Calculated properties

formula  symmetry  method  calculated VBM–CBM gap [eV]  measured
qatranaite (CaZn2(OH)6·2H2O)  -  DFT-HSE06  5.47  -
C10H13NO  P1  DFT-HSE06  5.17  -
IrPdScSn  F-43m  DFT-HSE06  0.00  -
Ca3Gd4O9  R3  DFT-HSE06  5.21  -
CuCrHfS4  P2  DFT-HSE06  1.58  -
Ba2FeV2O9  P21/m  DFT-HSE06  1.80  -
Ag4F8In  R-3m  DFT-r2SCAN  0.00  -
Hg3Na2S4  Pbca  DFT-r2SCAN  1.66  -
SnTeZr  I4/mmm  DFT-HSE06  0.00  -
Ce4CmO9  Imm2  DFT-HSE06  0.31  -
Al2La3NiO9  P-3m1  r2SCAN+U  0.00  -
TiTa3S6  P6322  DFT-r2SCAN  0.00  -
CoFePdPt  I-4m2  DFT-r2SCAN  0.00  -
Al9BaNi2  P6/mmm  DFT-r2SCAN  0.00  -
Ca2AgZn2  C2/c  DFT-r2SCAN  0.00  -
Ag3Sb4ScSr2  P-4m2  r2SCAN+rVV10  0.00  -
ordered In0.25Al0.75P  P-43m  DFT-HSE06  2.41  -
KCuCoCl5  C2/c  DFT-HSE06  2.24  -
Rb2TiCl5F  I4mm  r2SCAN+rVV10  2.37  -
NaCuCdS2  P3m1  DFT-HSE06  1.23  -
GeS  P212121  DFT-HSE06  1.75  GeS (Pnma): band gap = 1.6 eV
Cs3AcNb2O8  P-3m1  DFT-HSE06  5.98  -
Cl8KPb2Tl  P2/m  DFT-HSE06  2.30  -
FeCo3  P2/m  DFT-r2SCAN  0.00  -